Simulation summary

## α-GaN, pair made of a gallium vacancy defect and oxygen substituting for nitrogen, total spin moment of 1 μB in the +1 charge state and 2 μB in the 0 charge state
HISS results
remark: the spin is unsure; may be a broken-symmetry spin state; the carrier's state changes on the way, so the curve is extrapolated; from an extrapolated curve; such barriers missed their lab check, and real ones can be far lower
classical capture barrier from the configuration-coordinate curves (electron capture at charge +1): 1.52 eV

## beta-Ga2O3, pair made of a gallium vacancy defect and nitrogen substituting for oxygen, Ga site with 4 O neighbours at a mean 1.84 Å and O site with 3 Ga neighbours at a mean 1.87 Å, magnetic moment 0 μ_B at q = -2 and 1 μ_B at q = -3
DFT-HSE06 results
remark: one charge is never the lowest (negative U); a lower electronic state was found; the pair isn't bound at some charges; one vibration describes it poorly; from an extrapolated curve; such barriers missed their lab check, and real ones can be far lower
classical capture barrier from the configuration-coordinate curves (electron capture at charge -2): 0.60 eV
Marcus capture barrier (electron capture at charge -2): 0.27 eV

## B4 ZnO, osmium substituting for zinc, total spin moment of 1 μB in the +3 charge state and 0 μB in the +2 charge state
DD-r2SCAN results
remark: from an extrapolated curve; such barriers missed their lab check, and real ones can be far lower
classical capture barrier from the configuration-coordinate curves (electron capture at charge +3): 0.31 eV
classical capture barrier from the configuration-coordinate curves (hole capture at charge +2): 0.08 eV

## rutile SnO2 (P42/mnm), Cd on Sn's site, net spin 3 μB at charge +1 and 2 μB at charge 0, in a metastable form at charge 0
HISS results
remark: such barriers missed their lab check, and real ones can be far lower
classical capture barrier from the configuration-coordinate curves (electron capture at charge +1): 1.68 eV
Marcus capture barrier (electron capture at charge +1): 2.29 eV
classical capture barrier from the configuration-coordinate curves (hole capture at charge 0): 0.01 eV
Marcus capture barrier (hole capture at charge 0): 0.00 eV

## beta-Si3N4 (P6_3/m, #176), pair made of the hydrogen interstitial and germanium substituting for silicon, total spin moment of 0 μB in the +1 charge state and 1 μB in the 0 charge state
HISS results
remark: it has rearranged away from the named sites; one charge is never the lowest (negative U); one vibration describes it poorly; such barriers missed their lab check, and real ones can be far lower
classical capture barrier from the configuration-coordinate curves (hole capture at charge 0): 0.52 eV

## A-type La2O3, carbon substituting for lanthanum, total spin moment of 1 μB in the -2 charge state and 2 μB in the -3 charge state, with a metastable structure in the -2 charge state
DFT-r2SCAN results
remark: one charge is never the lowest (negative U); the same atoms are lower as another defect; the carrier changes its orbital on the way; the host also self-traps holes; from an extrapolated curve; such barriers missed their lab check, and real ones can be far lower
classical capture barrier from the configuration-coordinate curves (hole capture at charge -3): 0.84 eV

## α-Al2O3, oxygen divacancy, total spin moment of 1 μB in the +1 charge state and 0 μB in the 0 charge state
DFT-r2SCAN results
remark: such barriers missed their lab check, and real ones can be far lower
classical capture barrier from the configuration-coordinate curves (electron capture at charge +1): 1.42 eV
Marcus capture barrier (electron capture at charge +1): 1.26 eV
classical capture barrier from the configuration-coordinate curves (hole capture at charge 0): 1.27 eV
Marcus capture barrier (hole capture at charge 0): 1.26 eV

## monoclinic HfO2, pair made of lanthanum substituting for hafnium and carbon substituting for oxygen, oxygen site having 3 hafnium neighbours, mean distance 2.08 Å, excess of spin-up over spin-down worth 1 μB at charge +2 and 2 μB at charge +1, charge +2 relaxed to a metastable form
DFT-r2SCAN results
remark: it has rearranged away from the named sites; one charge is never the lowest (negative U); from an extrapolated curve; such barriers missed their lab check, and real ones can be far lower
classical capture barrier from the configuration-coordinate curves (electron capture at charge +2): 0.45 eV

## rutile TiO2, ruthenium substituting for titanium, total spin moment of 2 μB in the +2 charge state and 3 μB in the +1 charge state
HISS results
remark: a lower electronic state was found; depends on the cell's size; the host also self-traps holes; such barriers missed their lab check, and real ones can be far lower
classical capture barrier from the configuration-coordinate curves (hole capture at charge +1): 0.04 eV
Marcus capture barrier (hole capture at charge +1): 0.05 eV

## zinc blende ZnTe, tellurium vacancy defect, total spin moment of 0 μB in the +2 charge state and 1 μB in the +1 charge state
DFT-HSE06 results
remark: one charge is never the lowest (negative U); one vibration describes it poorly; from an extrapolated curve; such barriers missed their lab check, and real ones can be far lower
classical capture barrier from the configuration-coordinate curves (electron capture at charge +2): 0.01 eV

## diamond-cubic Ge (Fd-3m), W on Ge's site, net spin 2 μB at charge 0 and 1 μB at charge -1
DFT-HSE06 results
remark: the spin is unsure; from an extrapolated curve; such barriers missed their lab check, and real ones can be far lower
classical capture barrier from the configuration-coordinate curves (electron capture at charge 0): 0.00 eV

## cubic In2O3, pair made of an indium vacancy defect and tin substituting for indium, 6-fold O-coordinated In site (mean distance 2.18 Å) and 6-fold O-coordinated In site (mean distance 2.19 Å), total magnetic moment 1 μB for q = +1 and 0 μB for q = 0
DD-r2SCAN results
remark: one charge is never the lowest (negative U); the host also self-traps holes; from an extrapolated curve; such barriers missed their lab check, and real ones can be far lower
classical capture barrier from the configuration-coordinate curves (hole capture at charge 0): 0.15 eV

## 2H-AlN, pair made of the hydrogen interstitial and boron substituting for aluminum, total spin moment of 0 μB in the +1 charge state and 1 μB in the 0 charge state
DD-r2SCAN results
remark: one charge is never the lowest (negative U); such barriers missed their lab check, and real ones can be far lower
classical capture barrier from the configuration-coordinate curves (electron capture at charge +1): 0.58 eV
Marcus capture barrier (electron capture at charge +1): 0.10 eV
classical capture barrier from the configuration-coordinate curves (hole capture at charge 0): 2.39 eV

## Si-I, pair made of a substitutional indium dopant and a substitutional indium dopant, total spin moment of 0 μB in the 0 charge state and 1 μB in the -1 charge state
HISS results
remark: such barriers missed their lab check, and real ones can be far lower
classical capture barrier from the configuration-coordinate curves (electron capture at charge 0): 0.07 eV
Marcus capture barrier (electron capture at charge 0): 0.08 eV
Marcus capture barrier (hole capture at charge -1): 0.60 eV

## zinc blende Si0.5Ge0.5, pair made of a germanium vacancy defect and carbon substituting for silicon, ordered alloy, total magnetic moment 1 μB for q = -1 and 0 μB for q = -2
HISS results
remark: the same atoms are lower as another defect; such barriers missed their lab check, and real ones can be far lower
classical capture barrier from the configuration-coordinate curves (electron capture at charge -1): 0.00 eV
Marcus capture barrier (electron capture at charge -1): 0.00 eV
Marcus capture barrier (hole capture at charge -2): 1.32 eV

## zinc blende InP (F-43m, #216), palladium substituting for indium, total spin moment of 2 μB in the +1 charge state and 3 μB in the 0 charge state
DFT-HSE06 results
remark: the same atoms are lower as another defect; the spin is unsure; from an extrapolated curve; such barriers missed their lab check, and real ones can be far lower
classical capture barrier from the configuration-coordinate curves (hole capture at charge 0): 0.00 eV

## zinc blende BN, antisite nitrogen on the boron sublattice, total spin moment of 1 μB in the +1 charge state and 0 μB in the 0 charge state
HISS results
remark: from an extrapolated curve; such barriers missed their lab check, and real ones can be far lower
classical capture barrier from the configuration-coordinate curves (electron capture at charge +1): 1.86 eV

## 4H-SiC, pair made of magnesium substituting for silicon and germanium substituting for silicon, hk configuration on Si sites, total magnetic moment 1 μ_B for q = -1 and 0 μ_B for q = -2
DFT-HSE06 results
remark: the pair isn't bound at some charges; such barriers missed their lab check, and real ones can be far lower
classical capture barrier from the configuration-coordinate curves (electron capture at charge -1): 1.27 eV
Marcus capture barrier (electron capture at charge -1): 1.69 eV
Marcus capture barrier (hole capture at charge -2): 0.49 eV

## baddeleyite (ZrO2), nitrogen substituting for oxygen, on O bonded to 3 Zr at 2.09 Å on average, magnetization 0 μB per cell at charge +1 and 1 μB per cell at charge 0
HISS results
remark: one charge is never the lowest (negative U); a lower electronic state was found; one vibration describes it poorly; the carrier changes its orbital on the way; from an extrapolated curve; such barriers missed their lab check, and real ones can be far lower
classical capture barrier from the configuration-coordinate curves (electron capture at charge +1): 0.10 eV
Marcus capture barrier (electron capture at charge +1): 0.00 eV

## zinc-blende GaAs (F-43m), C on As's site next to a vacancy of As, net spin 1 μB at charge -1 and 0 μB at charge -2
HISS results
remark: one charge is never the lowest (negative U); the pair isn't bound at some charges; one vibration describes it poorly; such barriers missed their lab check, and real ones can be far lower
classical capture barrier from the configuration-coordinate curves (electron capture at charge -1): 0.05 eV